First-principles data

CuO$_{3}$Ta (C2/m), at 300 K by DFT-r2SCAN -> lattice thermal conductivity along the a axis within a single 100 nm grain 2.2 W m⁻¹ K⁻¹, b-axis lattice thermal conductivity of a single 100 nm grain 1.9 W m⁻¹ K⁻¹, κ$_{L}$ along c in a single 100 nm grain 2.1 W m⁻¹ K⁻¹
Nb2Pd3Se8 (Pbam) by DFT-r2SCAN -> average frequency weighted by the Pd partial VDOS 157 1/cm, average frequency weighted by the Nb partial VDOS 201 1/cm, average frequency weighted by the Se partial VDOS 165 1/cm
FNSi$_{2}$Sr$_{6}$ (Fm$\bar{3}$m), electron carriers by r2SCAN+SOC (remark: The undoped crystal's own electrons and holes change the coefficient by 10 μV/K or more up to 10¹⁹ per cm³ at 600 K and up to 10¹⁹ at 900 K, and the second set's often at heavier doping and lower temperature too. Those values, of which some even have their sign reversed, hang on the gap, and on giving electrons and holes the same relaxation time. r2SCAN usually makes a gap too narrow. HSE06 gives these bands a gap of 0.38 eV) -> thermoelectric power (TEP) at 300 K with doping of 1e+18 per cubic centimetre -301 uV/K, thermoelectric power (TEP) at 300 K with doping of 1e+19 per cubic centimetre -141 uV/K, thermoelectric power (TEP) at 300 K with doping of 1e+20 per cubic centimetre -52 uV/K
Ba$_{5}$OP$_{2}$S (Cmc2$_{1}$) by r2SCAN+rVV10 and r2SCAN -> Fröhlich polaron constant α of conduction electrons 1.60, polaron binding energy for electrons 44 meV, electron polaron effective mass 0.50 m_e, Fröhlich electron-phonon coupling parameter for holes 1.82, binding energy of the hole polaron 50 meV, effective mass of the hole polaron 0.65 m_e